Computed values

Crystal	Symmetry	Theory	Enthalpy of formation [eV/atom]
Ta5As4	I4/m	r2SCAN	-0.6
RbSr2BiO5	Immm	r2SCAN	-2.1
half-Heusler ZrPtSn	-	HSEsol	-1.2
Cd3BeSe4	I-42m	HSE06	-0.8
V	Im-3m	r2SCAN	0.0
Na3Cd4	Immm	r²SCAN+rVV10	0.0
Pt2ZnGa	Fm-3m	r²SCAN+rVV10	-0.6
Cu2ZnGeTe2S2	P21212	r²SCAN+rVV10	-0.3
MnMoTeO6	P2_12_12	r²SCAN+U+rVV10	-1.7
La2NiTiO6	R-3	r²SCAN+U	-3.2
KAgZnTe2	I-4m2	HSE06	-0.7
FeCo7	Im-3m	r2SCAN	-0.1
Y2CoIn8	P4/mmm	r2SCAN	-0.4
Ca3SnTe4	Pm-3m	r²SCAN+rVV10	-1.5
TiTa2Mo	F-43m	r²SCAN+rVV10	0.0
Co3PdO6	P2/m	r2SCAN	-1.0
Mn6Fe7	I4/mmm	r2SCAN	0.0
Pt3CuZn4	I4/mmm	r2SCAN	-0.5
K7P	C2/c	r2SCAN	-0.1
Tm3GaC	Pm-3m	r2SCAN	-0.7
PdBi	P63/mmc	r2SCAN	-0.3
Hf3Te2	I4/mmm	optB86b-vdW	-0.6
SrCa3Sn4O12	Pm	r2SCAN	-2.5
BaSb	P-62m	r2SCAN	-1.2
β-NaFeO2-type LiInS2	-	r2SCAN	-1.1
CsAg3Te3	C2/m	r2SCAN	-0.4
NaGaH4	Cmcm	r2SCAN	-0.2
CuGaCl4	P-42c	r2SCAN	-1.1
Hf2Co	I4/mcm	r2SCAN	-0.2
Tb2Co2Ge	Cmmm	r2SCAN	-0.4
CeAuCd	P-62m	r2SCAN	-0.7
Mn4Co3	R-3	r2SCAN	-0.2